r2SCAN gives Na3RuO4 (No. 12) a number of electrons in occupied 4d states per Ru atom of 5.6, a centroid of the occupied Ru 4d PDOS (E_VBM = 0) of -4.10 eV, a number of electrons in occupied 2p states per O atom of 5.0 and a centroid of the occupied O 2p PDOS (E_VBM = 0) of -2.85 eV.
r2SCAN with spin–orbit coupling predicts that aluminum monoxycarbide (No. 166) has a r2SCAN+SOC band gap of 1.21 eV.
r2SCAN gives Ba8MgAg2 (No. 8) a Js of 0.005 T and an electron spin polarisation at εF of -14 %.
r2SCAN shifted to the HSE06 gap predicts that Na3SiH7 (No. 12) has a 589 nm refractive index for polarization 42° off the c-axis of 1.78, a refractive index nb at 589 nm of 1.79 and a RI at 589 nm (vibration direction 39° from a) of 1.81.
r2SCAN gives CaAgAuAl2 (No. 44) a number of electrons in occupied 4d states per Ag atom of 9.8, an Ag 4d-band center vs. EF (occupied states) of -5.40 eV, a number of electrons in occupied 5d states per Au atom of 9.7, an Au 5d-band center vs. EF (occupied states) of -5.20 eV, a number of electrons in occupied 3p states per Al atom of 2.6 and an Al 3p-band center vs. EF (occupied states) of -2.95 eV.
r2SCAN+rVV10 gives potassium hexachlororuthenate(IV) (No. 12) a Curie–Weiss temperature of -60 K.
r2SCAN shifted to the HSE06 gap gives BaZnAsH (No. 156) a computed absorption edge offset above Eg of 0.24 eV, an absorption threshold for vertical transitions at α = 10 μm⁻¹ of 2.22 eV, an α_direct at λ = 589 nm of 2.4 per μm and an ideal solar cell efficiency η (thickness L = 0.5 μm, direct absorption) of 18.4 %.
r2SCAN gives Ti2MoSi2 (No. 127) an avg. Bader vol. (Ti) of 10.0 Å^3, an avg. Bader vol. (Mo) of 18.8 Å^3 and an avg. Bader vol. (Si) of 17.4 Å^3.
r2SCAN+rVV10 predicts that K3PaPu2S6 (No. 12) has a g(EF) of 0.61 per eV per atom.
r2SCAN predicts that Ba3In2F12 (No. 127) has a shear modulus of 27.4 GPa, an elastic modulus of 72.1 GPa, a lateral contraction ratio ν of 0.32, a ρ of 5.61 g cm⁻³, a bulk modulus of 65.4 GPa and a universal anisotropy index A^U of 0.12.
r2SCAN+rVV10 gives Na3UGe2Se6 (No. 12) a hole eff. mass (a direction) of 0.69 m₀, a hole mass along the b-axis of 0.74 m₀ and a hole effective mass perpendicular to the ab plane of 6.6 m₀.
r2SCAN gives Mg8Pt (No. 139) an incompressibility of 50 GPa.